First-principles data

- pristine (10-10)-oriented slab of wurtzite-phase ZnO, C atom (in C5H7O2; bonded to O and 2 C; one of 2 alike) of reacted acetylacetone (enol) (split into C5H7O2 (on Zn) and H (on O)), at a coverage of 0.75/nm²: PBEsol ΔSCF on r2SCAN+rVV10 geometries (remark: not checked against measurements; other products may be lower; less sure, as electrons probably drifted into a level that the hole pulls down) core-level C 1s binding-energy shift (relative to C bonded to O and 2 C in gaseous Hacac, C-O 1.25 Å, C-C 1.43 to 1.50 Å) -0.96 eV
- dried amorphous SiO2, with strained, exposed Si and 1.4 free OH per nm², C atom (bonded to H and 2 C; one of 5 alike) of intact adsorbed aniline, coverage 0.69 per nm²: PBEsol ΔSCF on r2SCAN+rVV10 geometries (remark: not checked against measurements; one small patch, and a learned potential made the glass; the surface is metastable, as it has a lower form) core-level C 1s binding-energy shift (relative to C bonded to H and 2 C in gaseous aniline, a mean over 5 such atoms) 0.71 eV
- Si(100)(2×1) with 0.5 ML OH and 0.5 ML H paired on each dimer, with OH confined to one side of the row, C atom (bonded to 3 H and N; one of 6 alike) of intact adsorbed Al(NMe2)3, at a coverage of 0.85/nm²: PBEsol ΔSCF on r2SCAN+rVV10 geometries (remark: not checked against measurements; the surface is metastable, as it has a lower form; at best metastable, as a reacted form is lower) core-level C 1s binding-energy shift (relative to C bonded to 3 H and N in gaseous Al(NMe2)3) -1.28 eV
- adsorbate-free W(110), C atom (bonded to 3 H and C; one of 4 alike) of intact adsorbed Si(OEt)4, at a coverage of 0.88/nm²: PBEsol ΔSCF on r2SCAN+rVV10 geometries (remark: not checked against measurements; partly dissociated, with a bond stretched by over 18%; at best metastable, as a reacted form is lower) core-level C 1s binding-energy shift (relative to C bonded to 3 H and C in gaseous Si(OEt)4, after adding the adsorbate-free surface's work function) -0.48 eV
- adsorbate-free Mo(110), C atom (bonded to H, 2 C and Zr; one of 5 alike) of intact adsorbed ZrCp(NMe2)3, at a coverage of 0.89/nm²: PBEsol ΔSCF on r2SCAN+rVV10 geometries (remark: not checked against measurements; the hole is probably overscreened in this small cell; a charge-transfer final state, so the main line may lie higher) core-level C 1s binding-energy shift (relative to C bonded to H, 2 C and Zr in gaseous ZrCp(NMe2)3, after adding the adsorbate-free surface's work function) 0.03 eV
- bare Ru(0001), C atom (bonded to 3 H and N; one of 4 alike) of intact adsorbed Mo(NtBu)2(NMe2)2, coverage 0.63 per nm²: PBEsol ΔSCF on r2SCAN+rVV10 geometries (remark: not checked against measurements; partly dissociated, with a bond stretched by over 18%) core-level C 1s binding-energy shift (relative to C bonded to 3 H and N in gaseous Mo(NtBu)2(NMe2)2, after adding the adsorbate-free surface's work function) -0.46 eV
- clean RuAl(110), C atom (bonded to 3 H and Al, and to Ru of the surface) of intact adsorbed AlMe2(OiPr), at a coverage of 1.00/nm²: PBEsol ΔSCF on r2SCAN+rVV10 geometries (remark: not checked against measurements; at best metastable, as a reacted form is lower) core-level C 1s binding-energy shift (relative to C bonded to 3 H and Al in gaseous AlMe2(OiPr), 1.95 Å from its heavy neighbour, after adding the adsorbate-free surface's work function) -1.15 eV
- bare (0001) face of beta-Si3N4, C atom (bonded to H, 2 C and Ru; one of 7 alike) of intact adsorbed RuCp2, at a coverage of 0.67/nm²: PBEsol ΔSCF on r2SCAN+rVV10 geometries (remark: not checked against measurements; the surface is metastable, as it has a lower form; partly dissociated, with a bond stretched by over 18%) core-level C 1s binding-energy shift (relative to C bonded to H, 2 C and Ru in gaseous RuCp2) 0.66 eV
- OH-terminated amorphous InGaZnO4 (6.9 OH nm⁻²), C atom (bonded to 3 H and Pt; one of 3 alike) of intact adsorbed Pt(MeCp)Me3, at a coverage of 0.86/nm²: r2SCAN ΔSCF on r2SCAN+rVV10 geometries (remark: not checked against measurements; one small patch, and a learned potential made the glass; the surface is metastable, as it has a lower form; partly dissociated, with a bond stretched by over 18%; a bond of the surface opens) core-level C 1s binding-energy shift (relative to C bonded to 3 H and Pt in gaseous Pt(MeCp)Me3) -0.42 eV, initial-state part of the C 1s shift (relative to C bonded to 3 H and Pt in gaseous Pt(MeCp)Me3) 0.36 eV, final-state (screening) part of the C 1s shift (relative to C bonded to 3 H and Pt in gaseous Pt(MeCp)Me3) -0.78 eV
- OH-terminated amorphous HfO2 (6.7 OH nm⁻²), C atom (bonded to 3 H and N; one of 6 alike) of intact adsorbed Al(NMe2)3, at a coverage of 0.84/nm²: PBEsol ΔSCF on r2SCAN+rVV10 geometries (remark: not checked against measurements; one small patch, and a learned potential made the glass; at best metastable, as a reacted form is lower) core-level C 1s binding-energy shift (relative to C bonded to 3 H and N in gaseous Al(NMe2)3) -1.15 eV
- Ge(100)(2×1) with 0.5 ML OH and 0.5 ML H paired on each dimer, with OH confined to one side of the row, C atom (in C2H6Ga; bonded to 3 H and Ga; one of 2 alike) of the adsorbed product of the step O-H* + GaMe3 → O-GaMe2* + CH4, at a coverage of 0.78/nm²: r2SCAN ΔSCF on r2SCAN+rVV10 geometries (remark: not checked against measurements; the product may have lower forms) core-level C 1s binding-energy shift (relative to C bonded to 3 H and Ga in gaseous GaMe3) -1.25 eV, initial-state part of the C 1s shift (relative to C bonded to 3 H and Ga in gaseous GaMe3) 0.01 eV, final-state (screening) part of the C 1s shift (relative to C bonded to 3 H and Ga in gaseous GaMe3) -1.26 eV
- gaseous chlorodimethylindium (InMe2Cl), C atom (bonded to 3 H and In; one of 2 alike), isolated gas-phase molecule: all-electron r2SCAN ΔSCF on r2SCAN+rVV10 geometries (remark: its lab check passed, but lacked some of these elements) core-level C 1s binding-energy shift (relative to C bonded to 4 H in gaseous CH4) -0.76 eV
- clean InP(110), C atom (in CH3; bonded to 3 H, and to In of the surface) of the adsorbed product of the step AlMe3 → AlMe2* + Me*, at a coverage of 0.68/nm²: r2SCAN ΔSCF on r2SCAN+rVV10 geometries (remark: not checked against measurements; the product may have lower forms) core-level C 1s binding-energy shift (relative to C bonded to 3 H and Al in gaseous AlMe3) -1.62 eV, initial-state part of the C 1s shift (relative to C bonded to 3 H and Al in gaseous AlMe3) 0.66 eV, final-state (screening) part of the C 1s shift (relative to C bonded to 3 H and Al in gaseous AlMe3) -2.28 eV
- SiO2-covered 4H-SiC(1-100), C atom (bonded to 1 C at 1.46 Å and 3 Si at 1.89 to 1.91 Å; bonded to the added C; 0.3 Å into the 4H-SiC from the interface) at interstitial C (charge -1; spin moment 1 μB; 1.1 Å into the amorphous SiO2 from the interface) in a stack: HSE06 ΔSCF (remark: atoms' shifts narrowly missed their lab check; one small model of the interface; the mean of any spin-split line; includes a wider rearrangement of the stack; atoms move off their sites) core-level C 1s binding-energy shift (relative to the same atom without the defect) -1.19 eV
- hydroxylated monoclinic ZrO2(-111) surface (4.5 bridging OH/nm²), C atom (bonded to 3 H and C; one of 3 alike) of intact adsorbed tBuCOOH, at a coverage of 0.75/nm²: PBEsol ΔSCF on r2SCAN+rVV10 geometries (remark: not checked against measurements; at best metastable, as a reacted form is lower) core-level C 1s binding-energy shift (relative to C bonded to 3 H and C in gaseous tBuCOOH, a mean over 3 such atoms) -0.50 eV
- hydroxylated bixbyite In2O3(111), with 3.4 bridging OH per nm², C atom (in C12H33HfN4; bonded to 3 H and C; one of 4 alike) of reacted Hf(NEtMe)4 (turned into C12H33HfN4 (with H from the slab, on O)), coverage 0.56 per nm²: PBEsol ΔSCF on r2SCAN+rVV10 geometries (remark: not checked against measurements; other products may be lower) core-level C 1s binding-energy shift (relative to C bonded to 3 H and C in gaseous Hf(NEtMe)4) -0.72 eV